Simulation summary

a mean-field microkinetic model on RPBE//rev-vdW-DF2 (worse than guessing on published processes) predicts that the MoI₄/AlH₃(N(CH₃)₃) thermal ALD process for Mo on Mo(110) (doses: 10 Pa for 2 s then 100 Pa for 10 s, with 5 s purges) (remark: this model missed its lab check; some by-products' volatility is assumed; saturation is unsure, as dense layers rebuild the surface; unlimited, CVD-like growth from an endless supply of gas, off the film's composition; the co-reactant alone keeps depositing its own metal) has a net Mo growth per cycle (300 °C) of 89 atoms/nm².